Calculated properties

Fr4Sb2S5 in P1 / r2SCAN+rVV10 / calculated bandgap energy 2.2 eV
YPd3B2 in P6/mmm / DFT (PBE) / net magnetic moment μ 0.0 μB per atom
KTcO2F in P4/mmm / r2SCAN+rVV10 / site magnetic moment (max.) 1.30 μB / magnetization 0.00 T / magnitude of the spin polarisation of the Fermi-level density of states 0.0 % / magnetic energy difference ΔE = E_other − E_FM (lowest-energy other order) -217.5 meV per magnetic atom
Li6NI2Br in I4/m / DFT (r2SCAN) / calculated bandgap energy 3.1 eV
MgTa3C4 in R-3m / DFT (r2SCAN) / formation energy from the elements -0.4 eV atom⁻¹
half-Heusler LiInSn / r2SCAN+rVV10 / net magnetic moment μ 0.0 μB per atom
HfTa4As4 in I4/m / DFT (r2SCAN) / shear modulus G 69 GPa / Young's modulus of elasticity 176 GPa
Sc2Co2Pb in P4/mbm / DFT (r2SCAN) / volumetric mass density 7.72 g/cm3 / E_hull (compound itself excluded from the hull) 121 meV atom⁻¹ / cohesive energy per atom 4.33 eV atom⁻¹ / DOS at E_F 0.46 per eV per atom